Computed values

formula	space group	method	distance from N to its farthest first-shell neighbor [Å]
MoHfN2	Imm2, no. 44	PBE	2.289
GaFe2N3	Imm2, no. 44	PBE	1.996